First-principles data

splitting of chemisorbed Al(CH₃)Br into adsorbed Al(CH₃) and a bromine adatom on Al-terminated Al₃Ti(110) was studied in harmonic transition-state theory on optB88-vdW//rev-vdW-DF2 (remark: the same calculation in rev-vdW-DF2 missed its lab check on barriers), where its log10 of the forward rate constant in s⁻¹ at 200 °C equals 11.0, its log10 of the forward rate constant in s⁻¹ at 300 °C equals 11.2, its log10 of the forward rate constant in s⁻¹ at 400 °C equals 11.4 and its common logarithm of the rate constant of the back reaction in s⁻¹ per site, at 300 °C and unit coverages equals 12.4.

gaseous AsHMe2 (name: dimethylarsine) was studied in ωB97X-D3(BJ), where its As(center)–H(ligand) distance equals 1.521 Å, its As(center)–C(ligand) distance equals 1.964 Å, its angle between two As–C bonds equals 97 degrees and its carbon–arsenic–hydrogen angle equals 96 degrees.

Within r2SCAN+rVV10, wurtzite AlN with 4.17% Mg and 4.17% Zr on the cation sublattice (stress-free, one quasi-random Al44Mg2Zr2N48 cell) is found to have a Q_Bader(Al), mean of 2.50 e, a Q_Bader(Mg), mean of 1.69 e, a Q_Bader(Zr), mean of 2.31 e and a Q_Bader(N), mean of -2.46 e.

Within ωB97M-V//ωB97X-D3(BJ), dissociative electron attachment to gas-phase ZrF₃(NH₂) producing ZrF₃⁻ and NH₂ (remark: not checked against measurements) is found to have an E_th (thermochemical, 0 K) of 3.35 eV.

Within r2SCAN+rVV10, Si-substituted Pca2₁ ZrO₂, 6.25% of cation sites ((111) film at -1% biaxial strain, one quasi-random Zr30Si2O64 cell, lowest unconstrained path found for polarization reversal in 32 formula units) (remark: not checked against measurements; the path passes a structure below both polar states) is found to have an energy barrier for polarization reversal of 2.8 meV per formula unit.

the gas-phase reaction SeCl2 + NH3 → SeCl(NH2) + HCl was studied in PBE0-D3(BJ) (remark: not checked against measurements), where its 298 K reaction enthalpy equals 2.2 kJ/mol and its reaction entropy at 298 K and 1 bar equals -5 J/(mol K).

Within r2SCAN ΔSCF on HSE06+D3(BJ) geometries, an S atom (bonded to 1 O at 1.53 Å and 3 Mo at 2.37 to 2.39 Å; 1.5 Å from the defect's centre; 1.3 Å into the monolayer MoS2 from the interface) at an O dangling bond (backed by one Al) (charge +1; 0.2 Å into the amorphous Al2O3 from the interface) in a stack of Al₂O₃ (amorphous) on MoS₂ (monolayer) (remark: atoms' shifts narrowly missed their lab check; one small model of the interface; atoms move off their sites) is found to have a S 2p CLS vs. the same atom with the defect absent of 2.81 eV.

the gas-phase ion-pair formation e⁻ + GaH2Ph → GaH2⁺ + Ph⁻ + e⁻ was studied in B2GP-PLYP-D3(BJ)//ωB97X-D3(BJ) (remark: not checked against measurements), where its E_th (thermochemical, 0 K) equals 9.70 eV.

Within rev-vdW-DF2, an ordered monolayer of the thiol C12H10S (R-SH → RS* + ½ H2, R = biphenyl-4-yl) on bare Cu(111) substrate (3.64 molecules per nm², 1 per cell) (remark: not checked against measurements; without the metal adatoms that real thiolates bind) is found to have a per-molecule reaction energy ΔE_r (from the uncoated surface and gaseous reactant, ΔE_r < 0 favorable) of -1.74 eV and a monolayer formation energy per unit area from the uncoated surface and the gas (negative if favourable) of -6.3 eV/nm².

Within RPBE//rev-vdW-DF2, N(CH₃)₂(a) → CH₃NCH₂(a) + H(a) on the Al-terminated (001) face of θ-CuAl₂ (remark: not checked against measurements) is found to have a reaction energy with each species adsorbed separately of -0.16 eV.

gaseous RuO4 (name: ruthenium tetroxide) was studied in ωB97M-V without VV10//ωB97X-D3(BJ), where its total dipole moment equals 0.00 D and its α_iso (static, electronic) equals 7.29 Å^3.

Within harmonic transition-state theory on r2SCAN+rVV10//rev-vdW-DF2, the surface reaction H₂O₂(ads) + Cl(ads) → OOH(ads) + HCl(ads) on Rh(111) (remark: the same calculation in rev-vdW-DF2 missed its lab check on barriers; a bond is so stretched that an adsorbate may be little more than its pieces; only an estimate, as no saddle converged; the slab's lower magnetic state isn't used) is found to have a common logarithm of the rate constant of the back reaction in s⁻¹ per site, at 300 °C and unit coverages of 12.8.

CH4 adsorbed on hydroxylated anatase TiO2(001), with 4.7 terminal OH per nm² (coverage 0.78 per nm², intact) was studied in r2SCAN+rVV10 (remark: the real surface's reconstruction is left out), where its deformation energy of the surface equals 0.00 eV, its adsorbate preparation energy equals 0.00 eV, its interaction energy of the deformed adsorbate and surface equals -0.19 eV, its nonlocal correlation contribution to the adsorption energy (dispersion) equals -0.09 eV, its zero-point energy change upon adsorption (ΔZPE) equals 0.03 eV and its top harmonic vibrational wavenumber of the adsorbate equals 3144 1/cm.

The vacancy–oxygen complex (Va(Si)–O(C)) in 4H-CSi (4H polytype, charge -1, spin 1/2, on the hexagonal site of C and the quasi-cubic site of Si, about C1 symmetry, nucleus: Si with 4 C at 1.84 to 1.90 Å, 1.84 Å from the atom with the most spin) was studied in HSE (remark: the isotropic part lacks core polarization), where its smallest-magnitude principal value of the ²⁹Si hyperfine tensor equals 27.7 MHz, its median-magnitude eigenvalue of A(²⁹Si) equals 30.5 MHz and its ²⁹Si principal hyperfine coupling constant of largest magnitude equals 32.9 MHz.

Within r2SCAN+rVV10, an F atom (bonded to N; one of 3 alike) of intact adsorbed NF3 on Ir(111) slab with a p(2×2) array of O adatoms in threefold fcc positions (¼ monolayer) (coverage 0.98 per nm²) (remark: at best metastable, as a reacted form is lower) is found to have a length of the F–N bond of 1.39 Å and a height h above the top non-H atom of the adsorbate-free slab of 1.6 Å.

An O atom (in a molecule with no bond to the surface; bonded to H and C; accepting 2 H bonds from O, donating an H bond to O) of intact adsorbed EtOH on hydroxylated α-Al2O3(0001), with 15.3 bridging OH per nm² (coverage 0.73 per nm²) was studied in HSE06 ΔSCF on r2SCAN+rVV10 geometries, where its O 1s core-level binding energy (CLBE, from the surface's pre-adsorption vacuum level, aligned to one measured peak) equals 536.74 eV and its oxygen 1s core-electron binding energy shift (ΔCEBE) from the same level in the substrate equals 2.58 eV.

The etch step (*Si)2(*SiH)Si(NH2) + HBr(g) → (*Si)2(*SiH)SiBr + NH3(g) (HBr replacing NH2) on (2×1)-reconstructed Si(100) surface with one NH₂/H pair on every dimer and all NH₂ on the same side of the row (1.18 nm² cell) was studied in HSE06-D3(BJ)//r2SCAN+rVV10 (remark: its k-points omit Γ, so the gap may be too wide), where its calculated band gap of the thin slab before the reaction step, including surface states equals 1.96 eV, its highest occupied orbital energy of the initial slab on the absolute vacuum scale equals -4.84 eV, its slab LUMO energy vs. vacuum before the reaction step equals -2.87 eV, its calculated E_LUMO − E_HOMO of the reacted thin slab (surface states counted, any gas product removed) equals 2.00 eV, its highest occupied energy level of the slab relative to vacuum after the reaction step and removal of any gaseous product equals -5.16 eV and its lowest unoccupied eigenvalue of the reacted slab, referenced to the vacuum level, with no gas-phase products present equals -3.16 eV.

Within PW6B95-D3(BJ)//ωB97X-D3(BJ), the gas-phase reaction Hf(CH3O)(MeCp)2(CH3) + cyclo[OSiH2OSiH2] → Hf(OSiH2OSiH2CH3)(CH3O)(MeCp)2 (second reactant: a molecular model of a siloxane ring of two Si; surface modeled: silica) (remark: not checked against measurements) is found to have a singlet TS enthalpy relative to isolated reactants (T = 298 K) of 12.7 kJ/mol.

tetragonal (P42/nmc) HfO2 with Gd on 6.25% of the cation sites and compensating vacancies on 1.56% of the O sites (clamped to the polar phase's (111) plane at +1% biaxial strain, in its own lowest orientation, one quasi-random Hf30Gd2O63 cell) was studied in GGA-PBEsol (remark: not checked against measurements; the tetragonal cell is distorted, and is tetragonal only on average), where its ε_∞ (mean) equals 5.08.

Within HSE06 + a hydrogenic model with r2SCAN's band mass, erbium substituting for zinc in wurtzite OZn (remark: the host's gap may be too narrow; this method missed its lab check; 4f levels left out) is found to have a (+/0) donor level above the valence band of 2.51 eV and a (+/0) donor level below the conduction band of 0.03 eV.

Within RPBE on PBEsol geometries, interstitial N at the 1/2⟨110⟩ edge dislocation in Al (space group Fm-3m) (Burgers vector 1/2⟨110⟩, line along ⟨112⟩, glide plane (111), one defect per 9.8 Å of line) (remark: the same calculation in r2SCAN missed its lab check) is found to have an E_b to the dislocation, positive if attractive of 0.32 eV.

Within HSE06 on r2SCAN geometries, a Ga atom (bonded to 4 O; 3.12 Å from the defect) at an O vacancy holding one H (charge +1; as H on metal; the missing O was bonded to 2 Ga and 1 Zn; nearest metals Ga at 1.8 Å, Zn at 2.3 Å, Ga at 2.3 Å, Zn at 3.1 Å and Ga at 3.1 Å) in amorphous In-Ga-Zn oxide (In:Ga:Zn = 1:3:6) (remark: such values missed their lab check; a learned potential made the glass) is found to have a ⁷¹Ga NMR quadrupolar coupling parameter C_Q of -14.1 MHz.

Within ωB97M-V//ωB97X-D3(BJ), the dissociation of SnF(OH) into Sn(OH) and F in the gas phase (remark: not checked against measurements) is found to have a BDE at 0 K of 5.32 eV.

Cobalt substituting for zirconium in monoclinic O₂Zr (space group P2₁/c) (net spin 4 μB at charge -1 and 3 μB at charge -2) was studied in HISS (remark: such values missed their lab check), where its full width at half maximum of the emission band at 0 K for electron capture at charge -1 equals 0.58 eV.